{"compound": "Nb3TeCl7", "space_group": "P-3m1", "system": "2D sheet, 2 monolayers", "method": "vdW-DF2", "electron affinity [eV]": 4.81}
{"compound": "Cu2InAlTe4", "space_group": "I-4", "system": "(100) surface, 15.2 Å film", "method": "DFT-HSE06", "electron affinity [eV]": 3.47}
{"compound": "NaIBr2", "space_group": "P63/mmc", "system": "(11-20) surface, 11.5 Å film", "method": "SCAN+rVV10", "electron affinity [eV]": 4.46}
{"compound": "Al2Ga3P3Sb2", "space_group": "R3m", "system": "(11-20)-oriented surface, 6.1 Å thick film", "method": "DFT-PBEsol", "electron affinity [eV]": 5.00}
{"compound": "CaOBr", "system": "Se_Br in a sheet, sublattice concentration 1/8", "method": "DFT-r2SCAN", "remark": "doubtful", "electron affinity [eV]": 6.52}
{"compound": "Ga4In2Te5Se", "space_group": "Cm", "system": "2D sheet, layer count 1", "method": "r2SCAN+D3(BJ)+SOC", "remark": "doubtful", "electron affinity [eV]": 3.50}
{"compound": "NiMn2O8", "system": "Tc_Mn in a sheet, sublattice concentration 1/6", "method": "DFT-PBEsol", "remark": "doubtful", "electron affinity [eV]": 7.20}
{"compound": "Al2InNAs2", "space_group": "P3m1", "system": "(11-20)-oriented surface, 7.7 Å thick film", "method": "DFT (LDA)", "electron affinity [eV]": 4.69}
{"compound": "MnAgBr3", "space_group": "C2/m", "system": "(110)-oriented surface, 11.5 Å thick film", "method": "DFT-PBEsol", "electron affinity [eV]": 4.50}
{"compound": "CoAsO4", "space_group": "C2/m", "system": "sheet, 2 layers", "method": "DFT (LDA)", "electron affinity [eV]": 6.37}
{"compound": "barium hexafluorosilicate (BaSiF6)", "space_group": "R-3m", "system": "(11-20)-oriented surface, 7.2 Å thick film", "method": "HSEsol+SOC", "electron affinity [eV]": 1.22}
{"compound": "BeCuGaSe3", "space_group": "Cm", "system": "(010) surface, 3.8 Å film", "method": "DFT-HSE06", "electron affinity [eV]": 3.25}
{"compound": "SnPb4Se5", "space_group": "C2/m", "system": "(100)-oriented surface, 18.6 Å thick film", "method": "DFT-PBEsol", "electron affinity [eV]": 4.07}
{"compound": "Zr6PS9Te2", "system": "sheet, middle pair", "method": "DFT-r2SCAN", "electron affinity [eV]": 4.95}
{"compound": "PdLi2Br6", "space_group": "P-31m", "system": "2D sheet, layer count 1", "method": "HSEsol", "electron affinity [eV]": 5.60}
{"compound": "ZrHf2S3Se3", "space_group": "P31m", "system": "2D sheet, 3 monolayers", "method": "HSE06+D3", "remark": "doubtful", "electron affinity [eV]": 5.05}
{"compound": "Y2NBi", "space_group": "P4/nmm", "system": "(100)-oriented surface, 4.5 Å thick film", "method": "HSEsol", "electron affinity [eV]": 2.64}
{"compound": "Al4GaPAs4", "space_group": "Cm", "system": "(010)-oriented surface, 6.0 Å thick film", "method": "GAM", "electron affinity [eV]": 4.60}
{"compound": "Al2GeO5", "space_group": "Cmcm", "system": "(001)-oriented surface, 14.2 Å thick film", "method": "DFT-PBEsol", "electron affinity [eV]": 4.75}
{"compound": "AuBa2P", "space_group": "R-3m", "system": "(11-20)-oriented surface, 18.5 Å thick film", "method": "r2SCAN+D3(BJ)", "electron affinity [eV]": 2.56}
{"compound": "AsSBr", "space_group": "P21/m", "system": "sheet, 2 layers", "method": "r2SCAN+D3(BJ)", "electron affinity [eV]": 4.80}
{"compound": "ZnHgS2", "space_group": "Pna21", "system": "(010)-oriented surface, 7.9 Å thick film", "method": "DFT-r2SCAN", "electron affinity [eV]": 4.21}
{"compound": "AlCdAgTe3", "space_group": "Cm", "system": "(010)-oriented surface, 11.1 Å thick film", "method": "DFT-PBEsol", "electron affinity [eV]": 3.92}
{"compound": "InMgCsAs2", "space_group": "C2/m", "system": "(010)-oriented surface, 8.8 Å thick film", "method": "AM05", "electron affinity [eV]": 2.79}
{"compound": "Cd2BeSeTe2", "space_group": "I-4m2", "system": "(100)-oriented surface, 8.5 Å thick film", "method": "DFT-PBEsol", "electron affinity [eV]": 3.76}
{"compound": "ScSbSe2Te", "system": "neutral V_Se (next to 2 Sb and 1 Sc) in a sheet, 30 atoms/cell", "method": "DFT-r2SCAN", "remark": "doubtful", "electron affinity [eV]": 4.18}
{"compound": "AuCoF6", "system": "Rh substituting for Co in a sheet, 1 in 4", "method": "DFT-PBEsol", "electron affinity [eV]": 7.40}
{"compound": "TiCl2", "space_group": "R3m", "system": "sheet, 2 layers", "method": "r2SCAN+rVV10", "electron affinity [eV]": 3.42}
{"compound": "matlockite-type gadolinium oxychloride", "system": "(100)-oriented surface, 7.8 Å thick film", "method": "DFT-r2SCAN", "electron affinity [eV]": 2.02}
{"compound": "Sn5Ge3O8", "space_group": "Pmm2", "system": "2D sheet, 2 monolayers", "method": "rev-vdW-DF2", "remark": "doubtful", "electron affinity [eV]": 3.89}
{"compound": "RaS2", "space_group": "C2/c", "system": "(010)-oriented surface, 9.6 Å thick film", "method": "DFT-PBEsol", "electron affinity [eV]": 2.64}
{"compound": "BiSb3Se4Te2", "space_group": "Cm", "system": "2D sheet, 3 monolayers", "method": "DFT (LDA)", "remark": "doubtful", "electron affinity [eV]": 4.97}